{"formula": "CdBiS2Cl", "sg": "C2/m", "case": "(100) surface, 12.7 Å film", "xc": "r2SCAN", "electron affinity [eV]": 4.13}
{"formula": "Cs2Se", "case": "(010) film, about 10 Å thick, with K for the outermost Cs", "xc": "HSE06", "calculated band gap [eV]": 2.55}